First-principles data

When Sb substituting for vanadium (Sb_V) in S₃SeVW (space group No. 156) (sublattice concentration 1/4) is calculated with r2SCAN+rVV10 (remark: doubtful: it includes the strain energy of another functional's geometry), the energy of substitution is 5.03 eV.

We ran PET-OMat-S (machine-learned potential) on Rh substituting for Pd (Rh_Pd) in pyrite palladium diselenide (sublattice concentration 1/8) and found that its energy of substitution is -0.41 eV.